First-principles data

crystal	system	functional	remark	nuclear quadrupole coupling constant C_Q of ¹⁷O [MHz]
amorphous InGaZnO₄ quenched at 3 K/ps	O atom (bonded to 1 In and 3 Ga; 2.74 Å from the defect) at an O vacancy holding two H (charge +2; as one H on metal and a hydroxyl; the missing O was bonded to 3 In and 1 Zn; nearest metals In at 2.1 Å, In at 2.1 Å, In at 2.6 Å, Zn at 2.7 Å and Ga at 3.2 Å)	HSE06 on r²SCAN geometries	such values missed their lab check; a learned potential made the glass	1.97
amorphous oxide with a metal composition of In:Ga:Zn = 1:1:2	O atom (bonded to 2 Ga and 1 Zn; 3.74 Å from the defect) at interstitial H (charge -1; as H on metal; nearest metals Ga at 1.7 Å, In at 1.9 Å, Zn at 2.7 Å, In at 3.1 Å and Zn at 3.2 Å)	HSE06 on r²SCAN geometries	such values missed their lab check; a learned potential made the glass; usually not the lowest form at this charge	-5.04
amorphous oxide with a metal composition of In:Ga:Zn = 1:4:1	O atom (bonded to 1 In and 3 Ga; 3.87 Å from the defect) at an O vacancy (charge +2; the missing O was bonded to 3 Ga; nearest metals Ga at 2.0 Å, Ga at 2.1 Å, Ga at 2.2 Å, Ga at 2.9 Å and Ga at 3.5 Å)	HSE06 on r²SCAN geometries	such values missed their lab check; a learned potential made the glass; includes a lasting rearrangement of the glass; the sign means little, as η is near 1	-2.17
Ga₂O₃ (amorphous)	O atom (bonded to 3 Ga; 2.94 Å from the defect) at an O vacancy holding one H (charge +1; as H on metal; the missing O was bonded to 3 Ga; nearest metals Ga at 1.8 Å, Ga at 2.0 Å, Ga at 2.3 Å, Ga at 3.1 Å and Ga at 3.2 Å)	LAK on r²SCAN geometries	such values missed their lab check; a learned potential made the glass	4.33